FeRuO<sub>4</sub> (space group P2<sub>1</sub>/c, No. 14) by r2SCAN+U => calculated density 5.81 g/cm³, energy above the lowest-energy combination of other phases -12 meV atom⁻¹
Na<sub>3</sub>Co<sub>3</sub>Te<sub>2</sub>O<sub>12</sub> (space group P-1, No. 2) by r2SCAN+rVV10 => calculated density 5.53 g/cm³, energy above the lowest-energy combination of other phases 75 meV atom⁻¹, atomisation energy per atom 4.28 eV/atom